compound	symmetry	case	functional	remark	smallest-magnitude principal value of the ⁶⁹Ga hyperfine tensor [MHz]	intermediate-magnitude principal value of the ⁶⁹Ga hyperfine tensor [MHz]	largest-magnitude principal value of the ⁶⁹Ga hyperfine tensor [MHz]
β-Ga2O3	C2/m	C on O's site, charge -1, spin 1/2, on the O site with 3 Ga at a mean 1.87 Å, about Cs symmetry, nucleus: Ga with 4 O at 1.84 to 1.85 Å, 3.36 Å from the atom with the most spin, mean of 2 alike	hybrid DFT (HSE06)	the isotropic part lacks core polarization	-6.12	-6.71	-6.96